Computed values

HSE06 run on sodium nickel fluoride NaNiF4 [No. 14] finished: theoretical band gap = 3.0 eV
r²SCAN+rVV10 run on actinium tin bromide AcSn2Br7 [No. 11] finished: theoretical band gap = 2.6 eV
r²SCAN run on zirconium iridium boride Zr5Ir3B [No. 193] finished: theoretical band gap = 0.0 eV
r²SCAN+rVV10 run on potassium palladium iodide K2PdI5 [No. 124] finished: theoretical band gap = 0.0 eV
an optimally tuned hybrid run on NaHSO4·H2O [No. 9] finished: theoretical band gap = 10.5 eV
r²SCAN run on EuNiAl4 intermetallic [No. 51] finished: theoretical band gap = 0.0 eV
HSE06 run on potassium indium phosphide KInP2 [No. 20] finished: theoretical band gap = 1.7 eV
PBE run on Sm2RhIn intermetallic [No. 225] (remark: 4f levels left out) finished: theoretical band gap = 0.0 eV
HSE06 run on cesium lead zirconium fluoride CsPbZrF7 [No. 63] finished: theoretical band gap = 6.6 eV
r²SCANh run on Mg2SnP2Te [I-4m2] finished: theoretical band gap = 1.6 eV
r²SCAN run on nickel tin arsenide Ni2Sn3As3 [No. 148] finished: theoretical band gap = 0.0 eV
DD-r²SCANH with spin-orbit coupling run on BaMgSiS4 [No. 23] finished: theoretical band gap = 5.4 eV
r²SCAN run on Ba7Al13 [P-3m1] finished: theoretical band gap = 0.0 eV
r²SCAN run on Mn2CoPt4 intermetallic [No. 10] finished: theoretical band gap = 0.0 eV
HSE06 run on K2Ag4Se3 [C2/m] finished: theoretical band gap = 0.6 eV
HSEsol run on barium strontium cadmium phosphide BaSrCdP2 [No. 36] finished: theoretical band gap = 1.5 eV
r²SCAN run on lanthanum nickel hydride LaNi2H7 [No. 38] finished: theoretical band gap = 0.0 eV
r²SCAN run on Ac2NiCoO6 [Fm-3m] finished: theoretical band gap = 0.3 eV
r²SCAN+U run on rubidium chromium zirconium fluoride RbCrZrF7 [No. 63] finished: theoretical band gap = 1.9 eV
HSE06 run on Sr2Ti2Sb2OF2 [I4/mmm] finished: theoretical band gap = 0.0 eV
r²SCAN run on yttrium indium nitride YIn2N3 [No. 36] finished: theoretical band gap = 1.6 eV
DD-r²SCANH with spin-orbit coupling run on TlSe-type TlInSe2 finished: theoretical band gap = 1.1 eV; vs measured: band gap 1.22 eV (single crystal, 300 K, indirect)
r²SCAN+U run on cesium manganese chloride CsMnCl4 [No. 14] finished: theoretical band gap = 1.2 eV
GW (G0W0@r²SCAN) run on Pb2MgTeO6 [R3], start: r²SCAN finished: theoretical band gap = 4.6 eV
DD-r²SCANH with spin-orbit coupling run on SrGaO(BO3) [No. 146] finished: theoretical band gap = 6.9 eV
GW (G0W0@r²SCAN) run on rhombohedral CsGeCl3 [R3m], start: r²SCAN finished: theoretical band gap = 3.4 eV
HSE06 run on potassium sodium zinc phosphide KNaZn2P2 [No. 164] finished: theoretical band gap = 1.7 eV
GW (G0W0@r²SCAN) run on CaO2 [Pna21] finished: theoretical band gap = 7.0 eV
HSE06 run on NaClO4 [No. 215] finished: theoretical band gap = 7.2 eV
r²SCAN+rVV10 run on CuC4N3 [No. 12] finished: theoretical band gap = 1.8 eV
TASK run on β-BaZn2P2 finished: theoretical band gap = 0.6 eV
HSE06 run on RbTlO2 [I-42d] finished: theoretical band gap = 1.7 eV